First-principles data

crystal & space group & case & theory & result \\
\hline
ScAlN2 & P-3m1 & +1.8% shear strain between [1-100] and [0001] & MACE-MPA-0 (machine-learned potential) & E_strained − E_unstrained 1.422 meV per atom; stress in shear 2.535 GPa \\
double perovskite Ba₂CaMoO₆ & - & under biaxial strain of +1.5% in the (001) plane & SCAN & E_strained − E_unstrained 4.845 meV per atom; average in-plane stress (tensile positive) 3.851 GPa \\